TeO2 on BiTeI
functional: r²SCAN+rVV10
binding energy: 12.2 meV/Å²
spacing: 3.26 Å
interface dipole: -0.00577 eV

BiOBr on MoS2
functional: r²SCAN+rVV10
binding energy: 13.9 meV/Å²
spacing: 3.40 Å
interface dipole: -0.0752 eV

2D heterostructure BN/arsenene
functional: r²SCAN+rVV10
binding energy: 14.2 meV/Å²
spacing: 3.57 Å
interface dipole: -0.225 eV

MgI2 on ZrSeS
functional: r²SCAN+rVV10
binding energy: 10.9 meV/Å²
spacing: 3.57 Å
interface dipole: -0.108 eV

2D heterostructure SrFI/HfS2
functional: r²SCAN+rVV10
binding energy: 10.7 meV/Å²
spacing: 3.57 Å
interface dipole: -0.0795 eV

MoSTe on PtSe2
functional: r²SCAN+rVV10
binding energy: 16.7 meV/Å²
spacing: 3.67 Å
interface dipole: -0.251 eV

2D heterostructure PtSe2/MoO3
functional: r²SCAN+rVV10
remark: unreliable, as it has next to no gap
binding energy: 10.9 meV/Å²
spacing: 3.00 Å

2D heterostructure ZrNCl/antimonene
functional: r²SCAN+rVV10
binding energy: 10.6 meV/Å²
spacing: 3.65 Å
interface dipole: -0.113 eV

ZrNCl on PbI2
functional: r²SCAN+rVV10
binding energy: 9.59 meV/Å²
spacing: 3.53 Å
interface dipole: -0.0301 eV

2D heterostructure ZrNCl/GaS
functional: r²SCAN+rVV10
binding energy: 12.6 meV/Å²
spacing: 3.38 Å
interface dipole: -0.0472 eV

2D heterostructure MoxW1−xS2 (x = 0.75)/MoSi2N4
functional: r²SCAN+rVV10
binding energy: 20.2 meV/Å²
spacing: 3.33 Å
interface dipole: 0.124 eV

ZrSeS on PtSeTe
functional: r²SCAN+rVV10
remark: unreliable, as it has next to no gap
binding energy: 14.3 meV/Å²
spacing: 3.51 Å
interface dipole: 0.251 eV